DFT results

compound	space group	method	remark	energy of mixing from AgTe3 and AgSe3 in the Im-3m structure [meV/atom]
AgTeSe2	I4/mmm	PET-OMAD-S (machine-learned potential)	doubtful: the cell and its end members may not have kept one structure	-6.969
AgTe2Se	I4/mmm	r2SCAN+D4	doubtful: the cell and its end members may not have kept one structure	-28.10